| Compound | System | Theory | Remark | Hf 4f7/2 core-level binding energy (CLBE, from the surface's pre-adsorption vacuum level, aligned to one measured peak) [eV] |
|---|---|---|---|---|
| bare (001) surface of monoclinic HfO₂ | surface Hf atom (bonded to 6 O; 0.9 Å below the adsorbate-free surface's top heavy atom) beside reacted HCl (split into Cl (on Hf) and H (on O)), adsorbate coverage of 0.95 per nm² | HSE06 ΔSCF on r²SCAN+rVV10 geometries | its lab check passed, but had no case like this; the surface is metastable, as it has a lower form; its calibration, in a metal, may not carry over; other products may be lower; less sure for a transition metal in a compound | 22.15 |